First-principles data

We ran PBEsol on monoclinic strontium zinc fluoride (SrZnF5) [C2/c] and found that its formation enthalpy is -2.62 eV/atom.
When W2IrRh [Pmm2] is calculated with PBEsol, the formation enthalpy is -0.25 eV/atom.